Formula  Space group  Case  Method  Result  experiment
Zr5AlSb3  P63/mcm  -  r2SCAN  lattice parameter along the a axis 8.686 Å; length of lattice vector c 5.847 Å  -
monoclinic GeBi₂Te₄  Cm, no. 8  -  rev-vdW-DF2  lattice parameter along the a axis 7.486 Å; b 4.319 Å; length of lattice vector c 14.60 Å; density ρ 7.147 g/cm^3; nearest-neighbor distance averaged over all atoms 3.034 Å; average bond length from Bi to its 6 closest atoms 3.163 Å  GeBi2Te4 (trigonal, R-3m): density 7.512 g/cm³ (calculated from X-ray cell)
tetragonal InGa₂P₃  P4̄m2, no. 115  B atom occupying a Ga lattice site (site 2 of 2), 1 in 16  r2SCAN  lattice parameter along the a axis 3.925 Å; length of lattice vector c 16.80 Å; mean dopant-site bond length (CN = 4) 2.090 Å; change in average atomic volume -1.978 %  -
orthorhombic YScN₂  Pmmm, no. 47  -  r2SCAN  lattice parameter along the a axis 3.317 Å; b 4.733 Å; length of lattice vector c 10.00 Å  -
monoclinic SnSi₃C  Cm, no. 8  -  r2SCAN  lattice parameter along the a axis 6.434 Å; b 3.715 Å; length of lattice vector c 15.68 Å  -
monoclinic LaSnBi₂  C2/m, no. 12  -  PBEsol  lattice parameter along the a axis 6.927 Å; b 6.937 Å; length of lattice vector c 4.815 Å; density ρ 9.697 g/cm^3; nearest-neighbor distance averaged over all atoms 3.433 Å; average bond length from La to its 12 closest atoms 3.446 Å  -
monoclinic Cd₄Hg₄S₅Te₃  Pm, no. 6  In atom occupying a Cd lattice site (site 1 of 4), 1 in 8  r2SCAN  lattice parameter along the a axis 7.551 Å; b 4.371 Å; length of lattice vector c 14.47 Å; mean dopant-site bond length (CN = 4) 2.665 Å; change in average atomic volume 0.887 %  -
monoclinic La₂Au₇Al₃  P2/m, no. 10  -  r2SCAN  lattice parameter along the a axis 5.789 Å; b 4.481 Å; length of lattice vector c 9.346 Å  -